Simulation summary

1. Ti2Sn3S4Se6 in #8, 2D sheet, 2-layer: r²SCAN-L (remark: doubtful) electron affinity 5.47 eV
2. CsHSe in #160, neutral H_i center, calculated in a cell of 36 atoms: HSE06 maximum host-atom displacement 1.536 Å
3. K2AgAuS2 in #12, (010)-oriented surface, film 9.5 angstroms in thickness: HSE06 E_vac − E_VBM 5.03 eV
4. V4Pd5, (001) slab, t ≈ 7 Å, outermost Pd atoms replaced with Ni: r2SCAN net magnetic moment μ 0.48 Bohr magnetons per atom
5. Cd4Zn2S3Te3 in #156, Ga_Cd center (site 2 of 4), 1/12 substitution: HSE12 (remark: doubtful) net magnetic moment of the simulation cell (spin only) 0.500 μ_B, maximum spin magnetic moment on a single atom 0.163 μ_B
6. PdNi4, (110) slab, film thickness ~8 Å, {210}-oriented with respect to the parent cubic axes: HSEsol (remark: doubtful) vacuum work function 4.22 eV
7. AgCu2MnSe4 in I-42m, S substituting for Se, 25% S: SOGGA electronic DOS in a window of about ±0.4 eV centered on the Fermi energy 0.486 states/eV per atom, electron spin polarization in an energy window around EF 50.62 %, net magnetic moment of the simulation cell (spin only) 2.035 μ_B, maximum spin magnetic moment on a single atom 2.543 μ_B
8. AlSe in #166: PET-OMat-S+D3(BJ) (machine-learned potential) compression modulus 29 GPa
9. ordered In0.5Ga0.5S0.5Te0.5 in #187, I_Te center, 1/8 substitution: MACE-MPA-0+D3(BJ) (machine-learned potential) ΔE_sub -0.55 eV
10. rock-salt InN, vanadium on the indium site, 1/16 substitution: r2SCAN net magnetic moment of the simulation cell (spin only) 1.984 μ_B, maximum spin magnetic moment on a single atom 1.831 μ_B
11. Pd5Zn4Al in P4/mmm, (110) surface, 6.6 Å film: PBEsol vacuum work function 4.85 eV
12. ordered AgTa0.75Nb0.25O3 in #229: PBEsol (remark: doubtful: the cell and its end members may not have kept one structure) mixing enthalpy with respect to Pm-3m AgTaO3 and Pm-3m AgNbO3 0.282 meV/atom